With r2SCAN+rVV10//rev-vdW-DF2, we obtain for the reaction Ir(Me-amd)(CO)2(g) + 1/2 O3(g) → Ir(s) + CH3NC(CH3)NCH2(g) + 2 CO(g) + 1/2 O2(g) + 1/2 H2O(g) (Me-amd: N,N'-dimethylacetamidinate) (remark: this method missed its lab check, putting depositions too far uphill) an electronic energy of reaction of 0.58 eV, a ΔG_rxn (200 °C, each gas at 1 bar) of -1.30 eV, a ΔG_rxn (300 °C, each gas at 1 bar) of -1.65 eV and a ΔG_rxn (400 °C, each gas at 1 bar) of -2.00 eV.